We ran r2SCAN on rhombohedral V₁₀Si₃O₁₆ (R3̄m) and found that its E_form is -2.5 eV per atom.
We ran HSE06 on orthorhombic Pb₂ZrO₆ (Pbcn) and found that its theoretical E_gap is 2.1 eV.
When Si5Se2S8 (Ibam) is calculated with r2SCAN+rVV10, the atomic volume is 25 A^3/atom.
We ran r2SCAN+rVV10 on a (101̄7) slab of rhombohedral KScSeS (R3m) and found that its γ_surf is 0.6 J m⁻².
When triclinic Sc₂Cr₃O₁₂ (P1̄) is calculated with r2SCAN+rVV10, the atomic volume is 15 A^3/atom.
When a (100) slab of rock salt YBi (Fm3̄m) (slab: large) is calculated with the study of adsorption in BEEF-vdW (on RPBE's structures), the BEEF-vdW uncertainty in the adsorption energy of CO is 0.16 eV.
We ran optB86b-vdW on hexagonal TaS₂ (P6₃mc) and found that its theoretical E_gap is 0.0 eV.
We ran PBEsol on monoclinic KSr₂LaGe₂Se₂S₆ (P2₁/m) and found that its net magnetic moment μ is 0.0 Bohr magnetons per atom.
We ran HSE06 on rhombohedral CdIn₄As₄S (R3m) and found that its theoretical lowest direct bandgap is 0.48 eV.
When a (113) slab of monoclinic Pd₃Cu₂₁Ag₂Au₁₀ (C2/m) is calculated with RPBE, the adsorption energy of atomic oxygen at the GGA-RPBE level is 0.85 eV.
When orthorhombic Sr₃Ir₈Ge₇Si (Amm2) is calculated with r2SCAN, the atomic volume is 19 A^3/atom.
We ran HSE06 on tetragonal RaHgTe₂ (I4/mcm) and found that its theoretical lowest direct bandgap is 1.52 eV.
When a (0001) slab of hexagonal NaTaW₂N₄ (P6₃/mmc) (slab: large) is calculated with RPBE, the adsorption energy of atomic oxygen at the GGA-RPBE level is 0.75 eV.
When cubic Ti₈N₇ (Fm3̄m) is calculated with r2SCAN, the E_form is -1.9 eV per atom.
When the (001) surface of Li8Th3ZrTe12 (P2) is calculated with r2SCAN, the γ_surf is 0.2 J m⁻².
When a (100) slab of cubic SrTh₃CN₃ (Pm3̄m) is calculated with RPBE, the adsorption energy of atomic hydrogen at the GGA-RPBE level is -0.13 eV.